{"formula": "amorphous In-Ga-Zn oxide (In:Ga:Zn = 4:1:1)", "case": "O atom (bonded to 4 In; 2.98 Å from the defect) at an O vacancy (charge 0; the missing O was bonded to 4 In; nearest metals In at 1.8 Å, In at 2.0 Å, In at 2.4 Å, In at 2.7 Å and In at 3.6 Å)", "xc": "LAK on r2SCAN geometries", "remark": "such values missed their lab check; a learned potential made the glass; it may ionize in a larger cell", "quadrupole coupling C_Q of ¹⁷O [MHz]": -1.76}
{"formula": "Si(100)(2×1)-F, one F atop each dimer atom", "case": "etch step (*Si)SiF3 + Cl(g) → *Si• + SiClF3(g) (Cl• breaking the last Si-Si back bond; once the site has reacted with 2 F2), periodic surface cell, 1.18 nm² in area", "xc": "HSE06-D3(BJ)//r2SCAN+rVV10", "remark": "not checked against measurements; its electronic state is in doubt", "desorption energy of the gaseous product [eV]": 0.44}
{"formula": "Mg-substituted InAlP2 (P-4m2, 6.25% of In atoms replaced, dopant density 6.8×10²⁰ cm⁻³)", "case": "ordered alloy supercell, periodic charge-neutral doping, pristine r2SCAN lattice constants, SOC not included", "xc": "LAK on r2SCAN geometries", "remark": "the same calculation in HSE06 missed its lab check", "theoretical change in the band gap on doping (between the host-like band edges) [eV]": 0.017}
{"formula": "amorphous Ga-Zn oxide (Ga:Zn = 1:5)", "case": "Zn atom (bonded to 4 O; 2.71 Å from the defect) at an O vacancy (charge +2; the missing O was bonded to 5 Zn; nearest metals Zn at 2.3 Å, Zn at 2.3 Å, Zn at 2.4 Å, Zn at 2.6 Å and Zn at 2.7 Å)", "xc": "LAK on r2SCAN geometries", "remark": "such values missed their lab check; a learned potential made the glass; includes a lasting rearrangement of the glass", "quadrupole coupling C_Q of ⁶⁷Zn [MHz]": 31.5}
{"formula": "alpha-Al2O3", "sg": "R-3c", "case": "C on O's site next to La on Al's site, charge 0", "xc": "r²SCAN", "remark": "such values missed their lab check", "initial-state O 1s binding-energy shift from the perfect crystal (one atom 3.0 Å from the defect's centre, the lower in value of 2 sorts there) [eV]": -0.46, "initial-state O 1s binding-energy shift from the perfect crystal (one atom 3.0 Å from the defect's centre, the higher in value of 2 sorts there) [eV]": -0.09, "initial-state O 1s binding-energy shift from the perfect crystal (one atom 3.1 Å from the defect's centre) [eV]": -0.25, "initial-state O 1s binding-energy shift from the perfect crystal (one atom 3.3 Å from the defect's centre) [eV]": -0.09, "initial-state O 1s binding-energy shift from the perfect crystal (one atom 3.5 Å from the defect's centre) [eV]": -0.55}
{"formula": "CuAu-I ordered In0.5Ga0.5As", "case": "hydrogen–vacancy defect pair (H_i–V_In), In and Ga in alternate (001) planes (the real alloy is mostly random), charge -1, Cs symmetry, local vibrational mode: the 3rd highest of 3, a bend or wag of H across its bond to As", "xc": "r²SCAN", "remark": "a nearby empty level may soften the modes too much", "harmonic wavenumber [cm-1]": 507, "harmonic wavenumber (64-site cell, one k-point) [cm-1]": 502, "harmonic wavenumber (D in place of the defect's H) [cm-1]": 366}
{"formula": "ordered Hf0.5Zr0.5O2", "sg": "Pc, monoclinic", "case": "substitutional fluorine on the oxygen site, on the O sublattice with 1 Hf and 2 Zr neighbours, average bond length 2.11 Å, total magnetization 1 μB for q = 0 and 0 μB for q = -1", "xc": "HISS", "remark": "from an extrapolated curve; such barriers missed their lab check, and real ones can be far lower", "Marcus capture barrier (electron capture at charge 0) [eV]": 0.19}
{"formula": "α-cristobalite SiO2(101) at a hydroxyl coverage of 4.9 nm⁻² (one OH per silanol Si)", "case": "reaction O-SiHCl2* + H2 → O-SiH2Cl* + HCl (co-reactant's ligand exchange; following O-H* + SiHCl3 → O-SiHCl2* + HCl; the grafted Si is bonded to one O of the surface), simulation box cross-sectional area: 1.63 nm2", "xc": "r2SCAN+rVV10", "length of the new Si-H bond in the product [Å]": 1.47}